First-principles data

- Ca$_{3}$CrZr$_{4}$(AsO$_{4}$)$_{8}$ (I-42m): B3LYP enthalpy of formation -2.2 eV atom⁻¹